We ran DFT (PBEsol) on a (010)-oriented Ba3Pd2Cu2 surface in No. 12 (t_film = 4.4 Å) and found that its theoretical band gap is 0.00 eV. When Sr2NiGe in R3m is calculated with TM, the theoretical band gap is 0.00 eV. We ran r²SCAN+D3(BJ)-ATM on the (100) surface of ZnInNO in Pca21 (11.7 Å film) and found that its theoretical band gap is 0.67 eV. We ran HSE12+SOC on a (100) film of AgAlO2 (about 11 Å thick, with Na for the outermost Ag) and found that its theoretical band gap is 2.68 eV. We ran rSCAN on a (10-11)-oriented SrMg2As2 surface in No. 164 (t_film = 16.9 Å) and found that its theoretical band gap is 1.76 eV. When the (001) surface of α-AgVO3 in C2/c (5.3 Å film) is calculated with HSE06 hybrid DFT, the theoretical band gap is 3.21 eV. When Mg3HgSe4 in No. 215 is calculated with HSE06 hybrid DFT, the theoretical band gap is 2.34 eV. When the (100) surface of HfNiGe2 in Pmn21 (5.8 Å film) is calculated with r²SCAN+rVV10, the theoretical band gap is 0.00 eV. We ran PBEsol+D3(BJ) on β-cristobalite-type germanium oxide in No. 122 and found that its theoretical band gap is 3.63 eV. Measurements on GeO2 (rutile, P42/mnm) find a band gap of 4.68 eV. We ran MVS on a (010)-oriented HfAuN surface in No. 59 (t_film = 10.1 Å) and found that its theoretical band gap is 0.00 eV. We ran r2SCAN meta-GGA on a (10-10)-oriented ZrNbMn4 surface in No. 164 (t_film = 8.3 Å) (remark: doubtful) and found that its theoretical band gap is 0.00 eV. We ran HSE12s on a (11-20)-oriented TiAgIn surface in No. 194 (t_film = 4.6 Å) and found that its theoretical band gap is 0.00 eV.